DFT results

monoclinic Ag2Al2TeS3 [#5] by DFT (r2SCAN) → magnetic moment per atom 0.00 μB/atom
Ti2VMo2 [I4/mmm] by r²SCAN+rVV10 (remark: the magnetic order is undecided) → magnetic moment per atom 0.00 μB/atom
orthorhombic LaRhGa4 [#63] by r²SCAN+rVV10 → magnetic moment per atom 0.00 μB/atom
orthorhombic SrZn2O3 [#36] by PBE0 → magnetic moment per atom 0.00 μB/atom